{"formula": "K2Cu2TiTe4", "sg": "C222", "xc": "r²SCAN+rVV10", "field gradient Vzz (K) [×10²¹ V/m²]": -0.56, "field gradient's asymmetry (K)": 0.28, "quadrupole coupling size (K) [MHz]": 0.811, "highest NQR line (K) [MHz]": 0.411, "field gradient Vzz (Ti) [×10²¹ V/m²]": 0.45, "field gradient's asymmetry (Ti)": 0.02}